{"compound": "an O vacancy with added S near the interface of amorphous HfO2 on amorphous InGaZn4O7", "system": "0.6 Å into the amorphous InGaZn4O7 from interface 1", "method": "hybrid DFT (HSE06)", "remark": "one site in one model; a nearby site is lower; a lower state of another sort isn't counted; includes a wider rearrangement of the stack; a lower structure may be missing; not checked against measurements", "passivation reaction energy (negative if exothermic) exchanging atoms with orthorhombic S8 (Fermi level at mid-gap of amorphous InGaZn4O7) [eV]": -1.59, "reaction energy of defect + H2S → passivated defect + H2 (negative if exothermic), Fermi level at mid-gap of amorphous InGaZn4O7 [eV]": -1.16}
{"compound": "an O vacancy with added S near the interface of amorphous SiO2 on amorphous InGaZnO4 (model 2)", "system": "3.2 Å into the amorphous InGaZnO4 from interface 1", "method": "HISS", "remark": "one site in one model; a nearby site is lower; a lower state of another sort isn't counted; a lower structure may be missing; not checked against measurements", "passivation reaction energy (negative if exothermic) exchanging atoms with orthorhombic S8 (Fermi level at mid-gap of amorphous InGaZnO4) [eV]": -0.37, "reaction energy of defect + H2S → passivated defect + H2 (negative if exothermic), Fermi level at mid-gap of amorphous InGaZnO4 [eV]": 0.12}